Computed values

* monoclinic HfO2 (space group P21/c, no. 14), substitutional F impurity at the O site (F_O), on the O site with 3 Hf neighbours at a mean 2.08 Å, net spin 0 μB at charge +1 and 1 μB at charge 0: HISS (remark: the host also self-traps holes; such values missed their lab check) full width at half maximum of the emission band at 0 K for hole capture at charge 0 0.57 eV
* shorted capacitor of wurtzite Al0.67Sc0.33N (0001) on Ti-ended TiN(111) and under Ru(0001), 8 cation planes thick, ordered alloy with zigzag chains of the rarer cation, rock-salt TiN and hcp Ru strained to fit the film, abrupt single-domain model, polarized away from the top interface: RPBE on r2SCAN+rVV10 geometries (remark: the same calculation in HSE06 missed its lab check; the bottom electrode is strained by up to 5.6%) electron barrier height for polarization directed away from the interface 1.43 eV, electron barrier height for polarization directed toward the interface 1.54 eV, Schottky barrier for holes ΦBp (P away from the contact) 1.56 eV, Φp (P pointing toward the interface) 1.44 eV